Formula  System  Method  Remark  Result
an O vacancy with added 2 H near the interface of amorphous SiO2 on β-Ga2O3(-201)  1.0 Å into the β-Ga2O3 from interface 1  HISS  one site in one model; a metastable level in HSE06; includes a wider rearrangement of the stack; its depth differs with its charge; the same calculation in HSE06 missed its lab check  ε(+2/+1) above the β-Ga₂O₃ valence band maximum 4.78 eV; ε(+1/0) above the β-Ga₂O₃ valence band maximum 3.10 eV
O vacancy near the amorphous Al₂O₃/β-Ga₂O₃(2̄01) interface  5.0 Å deep in a-Al₂O₃, measured from interface 1  HISS  one site in one model; a metastable level in HSE06; the same calculation in HSE06 missed its lab check  ε(+1/0) above the β-Ga₂O₃ valence band maximum 4.82 eV